1. L11 NiCu, (112̄0) facet, 4.9-Å-thick slab: optB88-vdW surface formation energy 2.57 J m-2
2. rock-salt yttrium bismuthide in Fm3̄m, (001) facet, 19.0-Å-thick slab: LDA (VWN) (remark: doubtful: it includes the strain energy of another functional's geometry) surface formation energy 0.66 J m-2